First-principles data

According to HSE06, interstitial hafnium in hafnon (HfSiO4) has a transition level ε(0/+) measured from the VBM of 5.64 eV, a transition level ε(0/+) measured down from the CBM of 1.59 eV, a transition level ε(4-/3-) measured from the VBM of 6.28 eV and a transition level ε(4-/3-) measured down from the CBM of 0.95 eV.
At the r2SCAN level, the skutterudite Co2Ge3S3(01-12) surface (No. 148) (terminated by a half layer of S, with Ge beneath and, on the other side, terminated by a half layer of S, with Ge2S2 beneath) shows an avg. surface energy γs of 1.28 J/m² and a mean tensile surface stress averaged over in-plane directions of 0.0 N/m.
At the r2SCAN with HSE06 band edges level, interstitial fluorine in anatase TiO2 (in the growth that favours it most) shows a midgap formation energy of 2.04 eV.
At the r2SCAN level, fluorine substituting for oxygen in α-BeO shows a transition level ε(-/+) measured from the VBM of 7.08 eV.